Simulation summary

Formula & Symmetry & System & Functional & Remark & Highest Γ-point phonon frequency [cm-1] \\
\hline
As$_{2}$CuO$_{2}$Y$_{2}$Zn & P$\bar{4}$m2, No. 115 & +2.4% equibiaxial strain in (110), other strain components zero & MACE-MPA-0 (machine-learned potential) & without LO-TO splitting & 457 \\
In2Ga2SSe3 & Pm & -2% biaxial strain in the (001) plane & HSE06+D3(BJ) & without LO-TO splitting & 326 \\